When undoped SiO2 (phase not stated) is measured, the band gap is 9.0 eV (300 K). With HSE, we obtain for a substitutional Mg impurity at the Si site (Mg_Si) (site 2 of 4) in SiO2 (P1) (1 in 8) a calculated max. energy gap near EF of 4.269 eV, a calculated energy gap between occupied and unoccupied states of 1.674 eV, a net μ_spin per cell of 2 μ_B and a maximum atom-resolved spin moment of 0.672 μ_B. With HSE, we obtain for RbKAuP (Amm2) a calculated max. energy gap near EF of 1.428 eV and a calculated energy gap between occupied and unoccupied states of 1.428 eV. With PET-OMAD-S (machine-learned potential), we obtain for a substitutional Sn impurity at the Zn site (Sn_Zn) in Mg4NiZn (Fmmm) (1 in 4) a ΔE_sub of -0.3 eV. With r2SCAN+SOC, we obtain for the (110) surface of Y3AlN (Cmcm) (6.8 Å film) an electronic DOS in a window of about ±0.4 eV centered on the Fermi energy of 0.713 states/eV per atom. With HSE, we obtain for the (110) surface of LaZrTe3 (C2/m) (7.8 Å film) an EA of 4.3 eV. With r²SCAN, we obtain for a neutral Sn vacancy (next to 4 S) in ZrSnSe2S2 (P-4) (24-atom cell) an avg. 1NN radial relaxation around the defect (+ outward, − inward) of -0.866 Å and a largest displacement of a host atom of 1.235 Å. With HSE03, we obtain for Se substituting for S (next to 1 Sb) in a sheet of SbS2 (1 in 20) (remark: doubtful: the cells may differ in a second way, such as a distortion that only some of them made, so their differences needn't come from the stated change) an ionization energy of 5.2 eV. With GGA-PBEsol, we obtain for a neutral Al-site vacancy (V_Al) in MgIrCuAl (F-43m) (32-atom cell) (remark: doubtful) an electronic DOS in a window of about ±0.4 eV centered on the Fermi energy of 0.320 states/eV per atom. Calculations on a substitutional Sb impurity at the Se site (Sb_Se) (site 1 of 5) in a sheet of Hf3TiS3Se5 (1 in 15) with r2SCAN+D3(BJ) (remark: doubtful) yield a work function of 5.7 eV. Calculations on Y5In3 (C2/c) with BEEF-vdW (remark: doubtful: the average over energy may be far from the value at the Fermi level itself, and can even change the other way) yield an electronic DOS in a window of about ±0.4 eV centered on the Fermi energy of 1.050 states/eV per atom. With v2-sregTM, we obtain for the (100) surface of Pd5In2Ge (Pbam) (14.0 Å film) an electronic DOS in a window of about ±0.2 eV centered on the Fermi energy of 0.378 states/eV per atom. Calculations on a neutral Ga vacancy (site 2 of 2) in Ba5Ga2Sb (Fmmm) (32-atom cell) with r2SCAN+SOC yield an electronic DOS in a window of about ±0.4 eV centered on the Fermi energy of 0.832 states/eV per atom. Calculations on a substitutional P impurity at the O site (P_O) (site 1 of 2) in CaNi4O8 (R-3m) (1 in 16) with r2SCAN+rVV10 yield a net μ_spin per cell of 3 μ_B and a maximum atom-resolved spin moment of 1.636 μ_B. Calculations on the (11-20) surface of RbCdIrCl6 (P312) (6.5 Å film) with r2SCAN+rVV10 yield a surface energy σ of 0.4 J/m2. Calculations on a substitutional Sn impurity at the Ge site (Sn_Ge) in Si7C5Ge2 (Imm2) (1 in 4) with r²SCAN yield an electronic DOS in a window of about ±0.4 eV centered on the Fermi energy of 0.135 states/eV per atom. Calculations on the (100) surface of VWMoGe6 (Fmm2) (4.6 Å film) with PBEsol+DMFT yield a largest long-lived d-shell local moment in the paramagnetic state of 0.288 μ_B, a largest unscreened (instantaneous) d-shell local moment of 1.923 μ_B and a quasiparticle mass renormalisation of 1.135. Calculations on the (110) surface of Hf3Co2Cu (P4/mmm) (8.9 Å film) with GGA-PBEsol yield an electronic DOS in a window of about ±0.2 eV centered on the Fermi energy of 0.899 states/eV per atom. With MACE-MPA-0 (machine-learned potential), we obtain for the (100) surface of D022 WNi3 (8.9 Å film) a surface energy σ of 2.9 J/m2. Calculations on MnCo4In3 (C2/m) with r²SCAN yield an electronic DOS in a window of about ±0.4 eV centered on the Fermi energy of 0.916 states/eV per atom, a spin polarisation in the vicinity of the Fermi level of -48.31 % and a maximum atom-resolved spin moment of 3.648 μ_B. Calculations on the (110) surface of NbMoGe4 (C2/m) (9.3 Å film) with r²SCAN yield an average distance from each atom to its closest neighbor of 2.641 Å, a geometric slab thickness excluding atomic radii of 8.117 Å and a minimum interatomic distance of 2.615 Å. Calculations on Ga substituting for Zn in Ba2Zn2AsSbF2 (P4mm) (1 in 8) with HSE (remark: doubtful: it includes the strain energy of another functional's geometry) yield a ΔE_sub of 0.6 eV. Calculations on the (110) surface of HfRuSb (F-43m) (8.8 Å film) with r²SCAN yield a work function of 4.0 eV. With GGA-PBEsol, we obtain for La2Ni3Zn5 (P-4m2) an electronic DOS in a window of about ±0.4 eV centered on the Fermi energy of 0.638 states/eV per atom. Calculations on SrMgHfPt2 (I-4m2) with HISS+SOC yield a calculated energy band gap of 0.0 eV. Calculations on a substitutional vanadium impurity at the Ag site in tetragonal AgGaS2 (1 in 8) with GGA-PBEsol yield a ΔE_sub of 0.9 eV. Calculations on Ga6Al2P2SiSb5 (P1) (close pair) with PET-OMat-S (machine-learned potential) yield a binding energy Eb of the defect pair (negative for attraction) of 0.299 eV. With HSEsol+SOC, we obtain for the (100) surface of Ir2PdSi2 (P4/mbm) (14.0 Å film) a calculated energy band gap of 0.0 eV. Measurements on Ag2GeS3 (Cmc21) find a formation enthalpy of -198 kJ/mol, or -0.342 eV/atom (298 K, EMF). With PET-OMAD-S (machine-learned potential), we obtain for Ag2GeS3 (Cc) a formation energy per atom of -0.2 eV/atom. With HSE, we obtain for the (11-20) surface of In3AlP4 (R-3m) (5.7 Å film) a work function of 4.8 eV. Calculations on the (101) surface of MnCo5 (P4/mmm) (4.7 Å film) with HSE yield a calculated energy band gap of 0.0 eV. Calculations on neutral antisite P on the Al sublattice (P_Al) in In3AlP2As2 (P3m1) (32-atom cell) with sX-LDA yield a calculated energy gap between occupied and unoccupied states of 0.000 eV. Calculations on a two-dimensional crystal of AuF2 (Cmce) (4 layers) with LDA (remark: doubtful: the k-mesh, or the interpolation on it, may be too coarse) yield an electronic DOS in a window of about ±0.2 eV centered on the Fermi energy of 0.414 states/eV per atom.